We ran DFT-r2SCAN on GeWO4 [P213, cubic] and found that its G is 14 GPa and its Young modulus is 31 GPa. We ran DFT-r2SCAN on Er3Rh2Ge3 (erbium rhodium germanide) [Cmcm, orthorhombic] and found that its ΔHf is -1.0 eV atom⁻¹.